| Formula | Space group | Case | Theory | Remark | Result |
|---|---|---|---|---|---|
| Cu2PdTi2Zn2(10-11) surface | R-3m, no. 166 | t_film = 3.6 Å | PBEsol+SOC | - | magnetization M 0.20 μ_B/atom |
| MnBiAsO5 | P-1 | Cr substituting for Mn, 1 in 4 | PBEsol+DMFT | - | largest screened d-shell local moment in the paramagnetic phase 4.855 Bohr magnetons; largest instantaneous d-shell moment m_inst 4.870 Bohr magnetons |
| ordered NaTa0.5Nb0.5O3 | R3, no. 146 | - | TASK | doubtful | orientationally averaged effective hole mass (harmonic average) 4.632 m_0 |
| Al2B2Mn3(100) surface | Cmmm, no. 65 | t_film = 7.1 Å | mTASK | doubtful | vacuum work function 3.69 eV |
| Ag2S2SeSn(100) surface | Cmc2_1, no. 36 | t_film = 18.3 Å | HSE06 | - | computed band-gap energy 1.55 eV |
| Al2MnNi | P4/mmm, no. 123 | - | r2SCAN | doubtful | orbital magnetic moment of the most magnetic element 0.013 Bohr magnetons |
| CoIr(0001) surface | R-3m, no. 166 | t_film = 8.3 Å | r2SCAN | - | γ_surf 1.71 J/m2 |
| Sc2Au3In | P-3m1 | - | PBEsol | without LO-TO splitting | highest optical phonon frequency at Γ 236 cm^-1 |
| BeCdHgTe3 | Cm, no. 8 | - | PBEsol | - | heat of formation -0.26 eV/atom |
| Ag5Bi2O6 | P-31m, no. 162 | substitutional Cu on the Ag site (3-fold site), 1 out of 15 | rev-vdW-DF2 | doubtful: it includes the strain energy of another functional's geometry | ΔE_sub -0.27 eV |
| beta-NOTa | - | substitutional Cr on the Ta site, 1 out of 8 | DSH | - | computed ε(lowest unoccupied) − ε(highest occupied) 0.493 eV; total magnetic moment per cell 1 Bohr magnetons; largest on-site spin moment 2.067 Bohr magnetons |
| Au3Ca2Y | Cmmm, no. 65 | neutral Y antisite on the Ca site, 24-atom simulation cell | MS-B86bl | - | near-Fermi-level density of states (DOS, window half-width ≈ 0.4 eV) 0.575 states/eV per atom |
| C2CrFeNa6O14Si2 | Pm, no. 6 | - | HISS | not the ground state | magnetization M 0.31 μ_B/atom |
| Ge6NbTi2 | C222, no. 21 | - | r2SCAN | - | heat of formation -0.38 eV/atom |
| CoFe6Pd5 | Immm, no. 71 | - | PET-OMat-S (machine-learned potential) | - | heat of formation -0.03 eV/atom |
| HfO4V(100) surface | C2/m, no. 12 | t_film = 6.0 Å | HSE06 | - | E_vac − E_CBM 3.71 eV |